- SnSe, doped with 10^19.3 cm⁻³ Li, grown at 625 °C with anion share 0.7: our DFT code (r²SCAN) log₁₀ of the hole density in cm⁻³ 20.10, log₁₀ of the charge carried by compensating defects in e per cm³ 15.23, log10 of the solubility limit in cm⁻³ 20.36, supersaturation in energy terms -0.267 eV
- SnS doped to 10^19.63 cm⁻³ with sodium and grown at 700 °C with the anion chemical potential a fraction 1 of the way from the anion-poor to the anion-rich limit: VASP (PBEsol with hybrid band edges) log₁₀ of the hole density in cm⁻³ 19.95, log₁₀ of the charge carried by compensating defects in e per cm³ 14.97, log10 of the solubility limit in cm⁻³ 20.55, supersaturation in energy terms -0.362 eV
- 4H polytype of SiC containing 10^18.9 Al dopant atoms/cm³ after growth at 2175 °C in a 10^−1 bar hydrogen ambient with anion share 1: VASP (PBEsol with hybrid band edges) (remark: hydrogen from H2 or its compound with the anion, whichever gives it the lower chemical potential) log₁₀ of the hole density in cm⁻³ 16.55, log₁₀ of the charge carried by compensating defects in e per cm³ 15.41, supersaturation in energy terms -1.16 eV
- GeSi grown at 400 °C with 30% Si and Ga doping of 10^19.4 cm⁻³: VASP (PBEsol with hybrid band edges) log₁₀ of the hole density in cm⁻³ 19.40, acceptor ionisation energy 0.0186 eV
- GaAs doped to 10^20.5 cm⁻³ with beryllium and grown at 900 °C with the anion chemical potential a fraction 0.7 of the way from the anion-poor to the anion-rich limit: our DFT code (r²SCAN) log₁₀ of the hole density in cm⁻³ 20.50, acceptor ionisation energy 0.0202 eV, log10 of the solubility limit in cm⁻³ 20.64, supersaturation in energy terms -0.0921 eV
- 10^20.27 cm⁻³ Ga-doped germanium grown at a temperature of 720 °C: HSE (25% exact exchange in Si, 33% in Ge) defect energies with mass action log₁₀ of the hole density in cm⁻³ 20.27
- WS$_{2}$ doped to 10^20 cm⁻³ with niobium and grown at 1100 °C with the anion chemical potential a fraction 0.65 of the way from the anion-poor to the anion-rich limit: our DFT code (r²SCAN) log₁₀ of the hole density in cm⁻³ 20.00, log10 of the solubility limit in cm⁻³ 20.78, supersaturation in energy terms -0.521 eV
- BP, doped with 10^18.55 cm⁻³ Be, grown at 1100 °C with anion share 1: VASP (PBEsol) log₁₀ of the hole density in cm⁻³ 18.33, log₁₀ of the charge carried by compensating defects in e per cm³ 15.34, log10 of the solubility limit in cm⁻³ 18.76, supersaturation in energy terms -0.0697 eV